Calculated properties

We ran r²SCAN on a periodically ordered alloy containing 1 Be_Al per 8 Al lattice sites in AlN (space group No. 186) (wurtzite structure, neutral Al7BeN8 cell of symmetry P3m1) (remark: good to about 1 Å³) and found that its ΔV per Be atom vs. the undoped host is -1.9 Å^3.